Relaxed structures from a DFT study of interstitial Li at the Ga core of the 30° Shockley partial in GaP (F-43m)

They can include metastable forms and reference structures, such as a clean host or a free molecule. Learned potentials proposed many of the starting structures, and made any amorphous part.

The defect in the perfect supercell (Ga288LiP288, charge +3), relaxed in r2SCAN:
577
Lattice="20.0321 -18.8864 0 20.0321 18.8864 0 0 0 15.4207" pbc="T T T"
P 20.032 -16.525 -0.001
Ga 22.257 -15.741 0
P 15.581 -13.376 -0.001
P 22.258 -13.378 -0.002
Ga 17.805 -12.592 0
Ga 24.482 -12.593 0
P 11.129 -10.229 -0.001
P 17.806 -10.23 -0.001
Ga 13.354 -9.444 0
Ga 20.029 -9.445 0.001
Ga 26.707 -9.442 0
P 13.355 -7.082 -0.001
Ga 8.904 -6.297 0
Ga 15.58 -6.298 0
Ga 28.929 -6.29 0.002
P 8.903 -3.935 -0.001
Ga 11.129 -3.151 0
Ga 4.452 -3.15 0
Ga 31.159 -3.145 0
P 4.452 -0.787 -0.001
P 11.129 -0.788 -0.001
P 37.839 -0.785 -0.001
Ga 0 -0.001 0
Ga 6.677 -0.004 0
Ga 13.354 -0.005 -0.001
Ga 33.386 0.003 0
P 6.677 2.36 -0.002
Ga 8.902 3.142 0
Ga 15.583 3.134 0.001
Ga 35.612 3.148 0
Ga 28.933 3.151 0
P 15.588 5.497 0.004
P 28.935 5.512 -0.001
Ga 11.126 6.29 0
Ga 17.812 6.289 -0.001
Ga 31.16 6.296 0
P 17.819 8.653 0.004
Ga 13.346 9.448 0.02
Ga 20.043 9.442 0.001
Ga 26.711 9.443 -0.001
P 26.71 11.805 -0.001
Ga 15.583 12.594 0
Ga 22.26 12.59 0
P 22.259 14.953 -0.001
Ga 17.808 15.74 0
Ga 18.919 -15.74 1.927
P 18.92 -13.377 1.926
P 25.596 -13.379 1.925
Ga 14.467 -12.591 1.927
Ga 21.144 -12.593 1.927
P 14.467 -10.229 1.926
P 21.146 -10.23 1.926
P 27.822 -10.231 1.925
Ga 10.016 -9.444 1.928
Ga 16.691 -9.445 1.927
Ga 23.37 -9.444 1.926
Ga 30.042 -9.442 1.925
P 10.016 -7.082 1.927
P 16.694 -7.083 1.926
P 23.37 -7.082 1.925
P 30.048 -7.081 1.924
Ga 12.242 -6.298 1.928
Ga 18.918 -6.298 1.926
Ga 25.592 -6.294 1.925
Ga 32.27 -6.289 1.925
P 5.565 -3.934 1.927
P 12.242 -3.935 1.926
P 18.919 -3.935 1.925
P 25.596 -3.933 1.924
P 32.275 -3.931 1.924
Ga 7.791 -3.151 1.928
Ga 14.467 -3.152 1.927
Ga 21.143 -3.15 1.925
Ga 27.819 -3.144 1.924
Ga 34.5 -3.144 1.926
P 1.113 -0.786 1.926
P 7.79 -0.787 1.926
P 14.468 -0.789 1.926
P 21.145 -0.787 1.925
P 27.822 -0.783 1.924
P 34.5 -0.784 1.925
Ga 3.339 -0.002 1.927
Ga 10.016 -0.005 1.927
Ga 16.694 -0.01 1.926
Ga 23.369 -0.001 1.925
Ga 30.046 0.002 1.925
Ga 36.725 0.001 1.927
P 3.339 2.361 1.926
P 10.016 2.359 1.925
P 16.698 2.352 1.925
P 23.371 2.362 1.925
P 30.048 2.363 1.925
P 36.726 2.363 1.926
Ga 5.564 3.144 1.927
Ga 12.241 3.141 1.926
Ga 18.921 3.141 1.926
Ga 25.595 3.147 1.926
Ga 32.273 3.149 1.927
P 12.242 5.505 1.925
P 18.924 5.505 1.925
P 25.597 5.51 1.925
P 32.274 5.511 1.926
Ga 7.788 6.292 1.926
Ga 14.467 6.286 1.925
Ga 21.149 6.292 1.926
Ga 27.822 6.297 1.927
P 14.475 8.651 1.924
P 21.153 8.655 1.926
P 27.823 8.659 1.926
Ga 16.7 9.445 1.925
Ga 23.377 9.442 1.927
P 16.695 11.806 1.925
P 23.372 11.805 1.926
Ga 18.922 12.592 1.926
Ga 25.597 12.59 1.927
P 18.92 14.953 1.926
Ga 21.146 15.738 1.927
Ga 28.928 -6.29 3.845
Ga 31.158 -3.144 3.85
P 15.588 5.497 3.845
P 17.818 8.653 3.846
Ga 13.346 9.449 3.829
P 20.032 -16.525 3.854
Ga 22.257 -15.741 3.854
P 15.581 -13.376 3.854
P 22.258 -13.378 3.853
Ga 17.805 -12.592 3.855
Ga 24.482 -12.593 3.853
P 11.129 -10.228 3.854
P 17.806 -10.23 3.853
P 24.484 -10.23 3.853
Ga 13.354 -9.444 3.855
Ga 20.029 -9.445 3.853
Ga 26.707 -9.443 3.851
P 13.355 -7.082 3.854
P 20.032 -7.082 3.853
P 26.708 -7.081 3.851
Ga 8.903 -6.297 3.855
Ga 15.58 -6.298 3.855
Ga 22.256 -6.296 3.853
P 8.904 -3.935 3.854
P 15.581 -3.936 3.853
P 22.257 -3.934 3.852
P 28.934 -3.931 3.851
P 35.613 -3.932 3.852
Ga 11.129 -3.151 3.855
Ga 17.806 -3.152 3.854
Ga 4.452 -3.15 3.855
Ga 24.48 -3.147 3.852
P 4.452 -0.787 3.854
P 11.129 -0.789 3.853
P 17.807 -0.79 3.854
P 24.483 -0.785 3.852
P 31.161 -0.783 3.853
P 37.839 -0.785 3.853
Ga 0 -0.001 3.855
Ga 6.677 -0.004 3.855
Ga 13.354 -0.005 3.854
Ga 20.032 -0.004 3.853
Ga 26.707 0.001 3.852
Ga 33.386 0.003 3.853
P 6.677 2.36 3.853
P 13.355 2.359 3.853
P 20.033 2.359 3.853
P 26.709 2.363 3.852
P 33.387 2.364 3.853
Ga 8.902 3.142 3.853
Ga 15.583 3.134 3.851
Ga 22.258 3.145 3.854
Ga 35.612 3.148 3.855
Ga 28.933 3.151 3.852
P 8.903 5.507 3.852
P 22.259 5.508 3.853
P 28.935 5.512 3.853
Ga 11.127 6.29 3.851
Ga 17.812 6.289 3.853
Ga 24.485 6.294 3.854
Ga 31.161 6.296 3.854
P 11.128 8.654 3.852
P 24.486 8.657 3.854
Ga 20.043 9.442 3.852
Ga 26.711 9.443 3.855
P 13.356 11.808 3.853
P 20.033 11.805 3.853
P 26.71 11.805 3.854
Ga 15.582 12.595 3.851
Ga 22.26 12.59 3.855
P 22.259 14.953 3.854
Ga 17.808 15.74 3.853
P 14.508 8.628 5.716
Ga 18.919 -15.74 5.782
P 18.919 -13.377 5.781
P 25.596 -13.379 5.78
Ga 14.467 -12.59 5.782
Ga 21.143 -12.593 5.781
P 14.468 -10.229 5.782
P 21.141 -10.23 5.779
P 27.824 -10.232 5.779
Ga 10.017 -9.444 5.783
Ga 16.692 -9.445 5.782
Ga 23.362 -9.444 5.776
Ga 30.044 -9.435 5.774
P 10.016 -7.082 5.782
P 16.694 -7.082 5.781
P 23.37 -7.081 5.78
P 30.045 -7.078 5.774
Ga 12.242 -6.297 5.783
Ga 18.918 -6.298 5.782
Ga 25.593 -6.292 5.778
Ga 32.265 -6.292 5.775
P 5.565 -3.934 5.782
P 12.242 -3.935 5.782
P 18.919 -3.936 5.781
P 25.595 -3.932 5.779
P 32.275 -3.932 5.778
Ga 7.791 -3.151 5.783
Ga 14.467 -3.152 5.782
Ga 21.143 -3.15 5.781
Ga 27.817 -3.145 5.777
Ga 34.501 -3.142 5.778
P 1.113 -0.786 5.781
P 7.79 -0.788 5.781
P 14.468 -0.789 5.78
P 21.145 -0.787 5.78
P 27.822 -0.784 5.779
P 34.5 -0.783 5.78
Ga 3.339 -0.002 5.783
Ga 10.016 -0.006 5.782
Ga 16.693 -0.006 5.782
Ga 23.369 -0.001 5.78
Ga 30.043 0.01 5.776
Ga 36.726 0.002 5.782
P 3.339 2.361 5.781
P 10.016 2.358 5.78
P 16.695 2.358 5.781
P 23.371 2.361 5.78
P 30.047 2.369 5.779
P 36.725 2.363 5.781
Ga 5.564 3.144 5.781
Ga 12.241 3.139 5.781
Ga 18.92 3.142 5.781
Ga 25.596 3.148 5.781
Ga 32.273 3.151 5.781
P 12.24 5.507 5.779
P 18.922 5.507 5.781
P 25.597 5.51 5.781
P 32.274 5.512 5.781
Ga 7.787 6.29 5.778
Ga 14.473 6.26 5.774
Ga 21.148 6.292 5.782
Ga 27.822 6.296 5.782
P 21.147 8.656 5.782
P 27.823 8.658 5.782
Ga 16.727 9.448 5.774
Ga 23.373 9.441 5.783
P 16.693 11.807 5.78
P 23.372 11.805 5.781
Ga 18.923 12.593 5.782
Ga 25.598 12.589 5.783
P 18.92 14.954 5.78
Ga 21.147 15.738 5.782
Ga 13.421 9.397 7.596
P 20.032 -16.525 7.709
Ga 22.256 -15.742 7.709
P 15.581 -13.375 7.709
P 22.256 -13.379 7.708
Ga 17.806 -12.591 7.71
Ga 24.479 -12.596 7.706
P 11.13 -10.228 7.709
P 17.806 -10.229 7.709
P 24.471 -10.232 7.704
Ga 13.354 -9.444 7.71
Ga 20.03 -9.445 7.709
Ga 26.685 -9.437 7.684
P 13.355 -7.082 7.709
P 20.032 -7.082 7.708
P 26.709 -7.078 7.708
Ga 8.903 -6.297 7.71
Ga 15.58 -6.298 7.71
Ga 22.255 -6.296 7.708
Ga 28.932 -6.292 7.697
P 8.903 -3.935 7.709
P 15.581 -3.936 7.709
P 22.257 -3.934 7.708
P 28.933 -3.932 7.707
P 35.613 -3.933 7.706
Ga 11.129 -3.151 7.71
Ga 17.806 -3.152 7.709
Ga 4.453 -3.15 7.71
Ga 24.48 -3.146 7.707
Ga 31.147 -3.124 7.685
P 4.452 -0.787 7.709
P 11.129 -0.788 7.709
P 17.807 -0.789 7.708
P 24.483 -0.785 7.707
P 31.159 -0.77 7.704
P 37.838 -0.785 7.708
Ga 0.001 -0.001 7.71
Ga 6.678 -0.004 7.71
Ga 13.355 -0.007 7.709
Ga 20.031 -0.004 7.708
Ga 26.707 0.002 7.707
Ga 33.388 0.007 7.706
P 6.678 2.36 7.708
P 13.356 2.357 7.707
P 20.033 2.36 7.708
P 26.709 2.364 7.708
P 33.387 2.367 7.708
Ga 8.904 3.141 7.708
Ga 15.582 3.139 7.71
Ga 22.258 3.145 7.708
Ga 28.934 3.151 7.708
Ga 35.613 3.15 7.71
P 8.904 5.508 7.705
P 15.583 5.507 7.71
P 22.259 5.508 7.708
P 28.936 5.512 7.709
Ga 11.131 6.283 7.712
Ga 17.811 6.29 7.708
Ga 24.485 6.294 7.709
Ga 31.161 6.297 7.71
P 11.133 8.661 7.713
P 17.808 8.654 7.71
P 24.485 8.657 7.709
Ga 20.037 9.442 7.71
Ga 26.711 9.443 7.71
P 13.351 11.8 7.715
P 20.034 11.805 7.708
P 26.71 11.805 7.709
Ga 15.591 12.594 7.713
Ga 22.261 12.59 7.71
P 22.259 14.953 7.709
Ga 17.811 15.739 7.709
Ga 18.92 -15.737 9.638
P 18.92 -13.376 9.637
P 25.586 -13.387 9.636
Ga 14.467 -12.59 9.638
Ga 21.144 -12.592 9.637
P 27.745 -10.258 9.634
P 14.468 -10.229 9.637
P 21.143 -10.23 9.636
Ga 29.917 -9.489 9.635
Ga 10.016 -9.444 9.638
Ga 16.692 -9.444 9.638
Ga 23.364 -9.442 9.636
P 10.017 -7.082 9.637
P 16.694 -7.082 9.637
P 23.37 -7.081 9.635
P 30.055 -7.086 9.634
Ga 12.242 -6.297 9.638
Ga 18.918 -6.298 9.637
Ga 25.591 -6.292 9.635
Ga 32.273 -6.155 9.638
P 5.565 -3.934 9.637
P 12.242 -3.935 9.637
P 18.919 -3.935 9.636
P 25.595 -3.932 9.634
P 32.274 -3.85 9.635
Ga 7.791 -3.151 9.638
Ga 14.467 -3.152 9.637
Ga 21.143 -3.15 9.636
Ga 27.817 -3.142 9.635
Ga 34.526 -3.125 9.636
P 1.113 -0.787 9.637
P 7.79 -0.788 9.637
P 14.468 -0.789 9.636
P 21.145 -0.787 9.635
P 27.821 -0.783 9.635
P 34.504 -0.771 9.636
Ga 3.338 -0.004 9.638
Ga 10.016 -0.006 9.637
Ga 16.693 -0.006 9.636
Ga 23.369 -0.001 9.636
Ga 30.044 0.008 9.636
Ga 36.731 0.008 9.637
P 3.336 2.358 9.636
P 10.016 2.358 9.636
P 16.695 2.357 9.635
P 23.371 2.362 9.635
P 30.047 2.367 9.636
P 36.727 2.367 9.636
Ga 5.56 3.137 9.637
Ga 12.242 3.132 9.636
Ga 18.921 3.142 9.636
Ga 25.596 3.148 9.636
Ga 32.273 3.151 9.637
P 12.242 5.5 9.636
P 18.921 5.506 9.635
P 25.597 5.51 9.636
P 32.274 5.512 9.636
Ga 7.779 6.261 9.636
Ga 14.463 6.282 9.636
Ga 21.148 6.292 9.636
Ga 27.822 6.296 9.637
P 14.46 8.661 9.635
P 21.148 8.655 9.636
P 27.823 8.658 9.637
Ga 16.702 9.45 9.636
Ga 23.374 9.442 9.637
Li 12.24 10.233 9.633
P 16.7 11.807 9.636
P 23.372 11.805 9.637
Ga 18.93 12.593 9.637
Ga 25.598 12.59 9.638
P 18.921 14.954 9.636
Ga 21.147 15.738 9.638
P 20.032 -16.525 11.565
Ga 22.257 -15.742 11.566
P 15.581 -13.375 11.565
P 22.256 -13.379 11.564
Ga 17.806 -12.591 11.566
Ga 24.479 -12.596 11.567
P 11.13 -10.228 11.564
P 17.806 -10.229 11.564
P 24.471 -10.232 11.567
Ga 13.355 -9.444 11.566
Ga 20.03 -9.444 11.565
Ga 26.685 -9.438 11.585
P 13.355 -7.082 11.565
P 20.032 -7.082 11.564
P 26.709 -7.079 11.56
Ga 8.904 -6.297 11.566
Ga 15.58 -6.298 11.565
Ga 22.256 -6.296 11.565
Ga 28.932 -6.292 11.573
P 8.904 -3.935 11.564
P 15.581 -3.936 11.564
P 22.258 -3.934 11.563
P 28.933 -3.932 11.56
P 35.613 -3.933 11.565
Ga 11.129 -3.151 11.565
Ga 17.806 -3.152 11.564
Ga 4.453 -3.149 11.566
Ga 24.48 -3.147 11.563
Ga 31.146 -3.125 11.586
P 4.452 -0.786 11.565
P 11.129 -0.789 11.564
P 17.807 -0.789 11.563
P 24.483 -0.785 11.562
P 31.158 -0.771 11.566
P 37.839 -0.785 11.564
Ga 0.001 -0.001 11.566
Ga 6.678 -0.004 11.566
Ga 13.355 -0.007 11.565
Ga 20.031 -0.004 11.563
Ga 26.707 0.002 11.564
Ga 33.388 0.007 11.567
P 6.678 2.36 11.564
P 13.356 2.357 11.564
P 20.033 2.359 11.563
P 26.709 2.363 11.563
P 33.387 2.366 11.564
Ga 8.904 3.14 11.565
Ga 15.582 3.139 11.562
Ga 22.258 3.145 11.564
Ga 28.934 3.151 11.565
Ga 35.613 3.15 11.566
P 8.904 5.507 11.565
P 15.584 5.506 11.561
P 22.259 5.508 11.563
P 28.936 5.512 11.564
Ga 11.131 6.283 11.559
Ga 17.811 6.289 11.564
Ga 24.485 6.294 11.564
Ga 31.161 6.296 11.565
P 11.133 8.661 11.555
P 17.808 8.654 11.561
P 24.485 8.657 11.564
Ga 20.037 9.442 11.563
Ga 26.71 9.443 11.565
P 13.352 11.8 11.557
P 20.034 11.805 11.564
P 26.71 11.805 11.564
Ga 15.592 12.594 11.56
Ga 22.261 12.59 11.566
P 22.259 14.953 11.565
Ga 17.81 15.74 11.566
Ga 13.419 9.397 11.673
Ga 18.919 -15.739 13.493
P 18.919 -13.377 13.492
P 25.596 -13.379 13.492
Ga 14.467 -12.59 13.493
Ga 21.143 -12.593 13.494
P 14.468 -10.229 13.492
P 21.141 -10.23 13.493
P 27.823 -10.232 13.491
Ga 10.017 -9.444 13.493
Ga 16.692 -9.445 13.493
Ga 23.362 -9.443 13.497
Ga 30.043 -9.436 13.497
P 10.017 -7.082 13.492
P 16.694 -7.082 13.492
P 23.371 -7.081 13.49
P 30.046 -7.079 13.494
Ga 12.242 -6.298 13.493
Ga 18.918 -6.298 13.492
Ga 25.594 -6.292 13.492
Ga 32.265 -6.292 13.498
P 5.565 -3.934 13.492
P 12.242 -3.935 13.492
P 18.92 -3.936 13.491
P 25.595 -3.932 13.49
P 32.276 -3.932 13.491
Ga 7.791 -3.151 13.493
Ga 14.467 -3.152 13.493
Ga 21.143 -3.15 13.491
Ga 27.818 -3.145 13.492
Ga 34.502 -3.143 13.494
P 1.114 -0.786 13.492
P 7.79 -0.788 13.492
P 14.468 -0.789 13.492
P 21.145 -0.787 13.49
P 27.822 -0.784 13.49
P 34.5 -0.783 13.492
Ga 3.339 -0.002 13.493
Ga 10.016 -0.006 13.493
Ga 16.693 -0.006 13.491
Ga 23.369 -0.001 13.491
Ga 30.044 0.009 13.496
Ga 36.726 0.002 13.493
P 3.339 2.361 13.492
P 10.016 2.358 13.492
P 16.695 2.358 13.49
P 23.371 2.361 13.49
P 30.047 2.368 13.492
P 36.725 2.363 13.492
Ga 5.564 3.144 13.493
Ga 12.241 3.14 13.492
Ga 18.92 3.142 13.491
Ga 25.596 3.147 13.492
Ga 32.273 3.151 13.493
P 12.24 5.507 13.491
P 18.922 5.506 13.49
P 25.597 5.51 13.491
P 32.274 5.512 13.492
Ga 7.787 6.29 13.494
Ga 14.473 6.26 13.498
Ga 21.148 6.292 13.491
Ga 27.822 6.296 13.492
P 21.147 8.656 13.49
P 27.823 8.658 13.492
Ga 16.726 9.447 13.498
Ga 23.373 9.442 13.492
P 16.694 11.806 13.492
P 23.372 11.805 13.492
Ga 18.923 12.593 13.492
Ga 25.598 12.589 13.493
P 18.921 14.954 13.492
Ga 21.147 15.738 13.493
P 14.507 8.627 13.552
P 24.484 -10.23 15.418
P 20.032 -7.082 15.419
P 26.708 -7.081 15.418
Ga 22.256 -6.296 15.419
P 15.581 -3.936 15.419
P 22.257 -3.934 15.418
P 28.934 -3.931 15.417
P 35.614 -3.932 15.419
Ga 17.806 -3.152 15.419
Ga 24.481 -3.147 15.419
P 17.807 -0.79 15.417
P 24.483 -0.785 15.418
P 31.161 -0.784 15.418
Ga 20.031 -0.004 15.419
Ga 26.707 0.001 15.418
P 13.355 2.358 15.419
P 20.033 2.359 15.418
P 26.709 2.363 15.418
P 33.387 2.363 15.419
Ga 22.258 3.145 15.418
P 8.903 5.507 15.419
P 22.259 5.508 15.418
Ga 24.485 6.294 15.419
P 11.127 8.654 15.417
P 24.486 8.657 15.418
P 13.356 11.807 15.418
P 20.033 11.805 15.419
